BaC2 (C2/c); SevenNet-0 (machine-learned potential) (remark: doubtful: it relaxed to a cell whose proportions differ from the given one's by over 8%); V/N 23.6 A^3/atom
Ge4TeSeS4 (P1); N12 (remark: doubtful: it relaxed to a cell whose proportions differ from the given one's by over 8%); V/N 34.7 A^3/atom
Cs2MgI2Cl2 (I4/mmm), uniaxially strained by -1.5% along [100]; DFT (PBEsol); V/N 35.6 A^3/atom
MgHfCuIn (Imm2); hybrid DFT (HSE06); V/N 19.0 A^3/atom